r2SCAN run on ZrRhPtCu (Pmmm) finished: volume per atom = 15.2 Å³/atom
r2SCAN+rVV10 run on magnesium gallium selenide (P-42m, tetragonal) finished: volume per atom = 25.0 Å³/atom
r2SCAN run on cesium scandium fluoride CsScF4 (Pmmn, orthorhombic) finished: volume per atom = 17.8 Å³/atom
r2SCAN run on intermetallic YPd4In6 (I-42m, tetragonal) finished: volume per atom = 21.9 Å³/atom
r2SCAN run on intermetallic Sc3Ni2Ga (P4/mmm, tetragonal) finished: volume per atom = 16.6 Å³/atom
r2SCAN+rVV10 run on cesium sodium zirconium telluride Cs2Na2ZrTe4 (C222, orthorhombic) finished: volume per atom = 42.6 Å³/atom
r2SCAN+rVV10 run on francium uranium selenide Fr5USe5 (C2/m, monoclinic) finished: volume per atom = 41.4 Å³/atom
r2SCAN run on Ga4GeS4 (Pa-3, cubic) finished: volume per atom = 21.2 Å³/atom